Calculated properties

Si(110) with adsorbed H covering the rest of the surface, band of the umbrella of SiH3 bonded to Si (one mode per cell) at the reacting site after the step SiH4(g) → SiH3* + H* (at two bonded surface atoms (bare Si and bare Si)), 1.3 nm² cell by DFT-PBEsol (remark: the product may have lower forms) -> harmonic vibrational frequency 806 cm^-1